Calculated properties

reaction CH* → C* + H* on Si-terminated ZrSi2(021) (axes c < a < b) / r²SCAN+rVV10//rev-vdW-DF2 (remark: not checked against measurements) / reaction energy at infinite separation of the adsorbed species 0.07 eV
product complex (PC) for the ligand exchange SiH₂I₂(g) + AlH₃(g) → SiH₃I(g) + AlH₂I(g), in the singlet electronic state / ωB97X-D3(BJ) / Al–I distance (bond formed in the reaction) 2.50 Å / Mayer bond order of the Al–I bond formed in the reaction 1.03
surface reaction CH₂C(C)CH* → CH₂CC* + CH* on the N termination of ε-phase TaN(101̄1) / rev-vdW-DF2 (remark: this method missed its lab check) / barrier height from the adsorbed reactant to the transition state 1.50 eV
the gas-phase reaction GeMe3(SiCl3) → GeMe3 + SiCl3 / a collision-limit estimate on PBE0-D3(BJ) (remark: not checked against measurements) / log10 k∞ (s⁻¹), upper bound, 200 °C -15.4 / log10 k∞ (s⁻¹), upper bound, 300 °C -9.3 / log10 k∞ (s⁻¹), upper bound, 400 °C -5.0
N(CH₃)₂ ligand loss from Al(N(CH₃)₂)I* to give AlI* and N(CH₃)₂* on the Al-terminated (110) surface of Al₃Ta / optB88-vdW//rev-vdW-DF2 (remark: the same calculation in rev-vdW-DF2 missed its lab check) / barrier height from the adsorbed reactant to the transition state 1.12 eV
the reaction Ru(dmpd)* + H* → Ru* + Hdmpd* on Ru(10-15), Hdmpd: 2,4-dimethyl-1,3-pentadiene, dmpd: 2,4-dimethylpentadienyl / harmonic transition-state theory on rev-vdW-DF2 (remark: this method missed its lab check on barriers; the saddle is only one stage's, and another may be higher; DFT didn't follow the whole path) / 200 °C forward rate constant per site at unit coverages, log10(k/s⁻¹) -2.1 / 300 °C forward rate constant per site at unit coverages, log10(k/s⁻¹) 0.4 / 400 °C forward rate constant per site at unit coverages, log10(k/s⁻¹) 2.2 / common logarithm of the rate constant of the back reaction in s⁻¹ per site, at 300 °C and unit coverages 4.5
thiophene adsorbed on α-quartz SiO2(0001) with 9.7 geminal silanols per nm², intact molecule, surface coverage 0.70 nm^-2 / RPBE-D3//r²SCAN+rVV10 (remark: the same calculation in r2SCAN+rVV10 missed its lab check) / binding energy to the surface (negative if bound) -0.32 eV
MFM capacitor at V = 0 (film: Pca21 Hf₀.₅Zr₀.₅O₂ (001), both electrodes: Mo (110)), 8 cation planes thick, ordered alloy, bcc Mo strained to fit the film, abrupt single-domain model, polarization counted from cubic fluorite, with 1/2 O added and 1/2 H added for each outermost cation at its top interface, polarized toward the top interface / TASK on r²SCAN+rVV10 geometries (remark: the same calculation in HSE06 missed its lab check) / electron Schottky barrier height with polarization pointing away from the interface 1.92 eV / Φn (P pointing toward the interface) 1.79 eV / hole Schottky barrier height with polarization pointing away from the interface 3.42 eV / EF − EV at the interface that the polarisation points towards 3.54 eV
4H-SiC, As replacing Si neighboring antisite C on the Si sublattice, 4H polytype, charge +1, C1 symmetry, local vibrational mode: the 2nd highest of 6 found about its light atoms, mostly of atoms other than the defect's C, in a phonon gap / r2SCAN (remark: the defect has a further local mode, which wasn't calculated) / fractional contribution to the mode's kinetic energy from one C neighbor 1.67 Å from the defect C (top contributor of 2 such neighbors) 0.16 / mode kinetic energy fraction on the larger contributor of 2 nearby C atoms 0.15 / fraction of the mode's kinetic energy on one C atom 1.68 Å from the defect C atom 0.15 / fraction of the mode's kinetic energy on one C atom 1.69 Å from the defect C atom 0.10 / fractional contribution of a nearby carbon atom to the kinetic energy of the mode (lesser of 2 such contributions) 0.06 / kinetic energy distribution (KED) fraction of the mode for C at 1.67 Å from the defect C (lower-share atom of 2) 0.06
gas-phase oxidative addition Ir(C2H4)Cp + H2O → IrH(C2H4)Cp(OH) / ωB97X-D3(BJ) / reaction entropy ΔSr (298 K, 1 bar) -155.1 J/(mol K) / vibrational zero-point term in ΔrH 10.3 kJ mol⁻¹
Si₀.₅Ge₀.₅(100)(2×1) with two Cl per dimer (one on each atom), etch step (*Ge)SiCl3 + *Ge-Cl → *Ge-*Ge + SiCl4(g), where the two that stay were already bonded before the step (SiCl4 leaving, with a neighbour's Cl; once the site has reacted with 2 HCl), scission of the 2.43 Å bond at the Si with starting bonds Si-Cl 2.03, 2.03, 2.04 Å and Si-Ge 2.43 Å, in-plane cell area 1.22 nm² / RPBE//r²SCAN+rVV10 (remark: r2SCAN+rVV10 missed its lab check on desorption; includes the strain of a crowded layer; may include the relief of strain in an etched pit; one random arrangement of the alloy) / reaction energy to separated products -1.12 eV
O vacancy with added N near the amorphous HfO₂/amorphous In₂O₃ interface, 1.3 angstroms inside the In₂O₃ (amorphous) from interface 1 / HSE06 (remark: one site in one model; one charge is only metastable; the glass itself may hold the carrier; includes a wider rearrangement of the stack; an unsure charge correction; this method missed its lab check) / +4/+3 CTL referenced to the VBM of amorphous In₂O₃ 2.08 eV / +3/-1 CTL referenced to the VBM of amorphous In₂O₃ 2.51 eV
Al-doped m-Hf₀.₅Zr₀.₅O₂ (P21/c), 6.25 cat% Al, with 1.56% compensating O vacancies, +2% biaxial strain relative to the polar phase's (111) plane, lowest-energy orientation for this phase, one Hf₁₅Zr₁₅Al₂O₆₃ SQS cell / r²SCAN+rVV10 / Z*(Al), mean 3.39 e / Z*(Hf), mean 5.14 e / Z*(Zr), mean 5.24 e / Z*(O), mean -2.58 e
B-Ta2O5 (C2/c), interstitial Al, with the pure elements as reservoirs / rev-vdW-DF2 with HSE06 band edges (remark: a lower state may be missing; not checked against measurements) / ΔHf (EF = E_VBM + Eg/2) -5.25 eV / equilibrium charge state for a mid-gap Fermi level 3 e
MoH2(cyclo[CCHCHCHCH])Cp adsorbed on Si-terminated Mo3Si(110) / rev-vdW-DF2 / minimum adsorbate–surface Mo–Si distance 2.64 Å / shortest Mo-Mo bond length at the adsorbate/surface interface 2.71 Å / minimum adsorbate–surface C–Si distance 1.93 Å / minimum adsorbate–surface C–Mo distance 2.55 Å / minimum adsorbate–surface H–Mo distance 1.89 Å / longest intra-adsorbate Mo-C bond length 2.37 Å
bare, unpassivated NiSi(010) (space group No. 62, Pnma setting, b shortest), surface Si atom (bonded to 4 Ni and Si, and to O of the adsorbate; 0.1 Å above the adsorbate-free surface's top heavy atom) beside intact adsorbed CF3COOH, adsorbed at a surface density of 0.89 × 10¹⁴ per cm² / r²SCAN+rVV10 (remark: the thin slab distorts; the surface is metastable, as it has a lower form; at best metastable, as a reacted form is lower) / distance from Si to its nearest bonded Ni neighbour 2.28 Å / d_max(Si–Ni) 2.43 Å / r(Si-Si) 2.47 Å / Si–O bond length to the adsorbate 1.69 Å